DFT results

When trigonal Sn3SSe5 (space group P3m1) is calculated with rev-vdW-DF2, the electron effective mass is 0.27 mₑ.
We ran r2SCAN+rVV10 on tetragonal Ca3MnO4 (space group P4/mmm) (remark: not the ground state) and found that its total magnetic moment per atom is 0.62 μB/atom.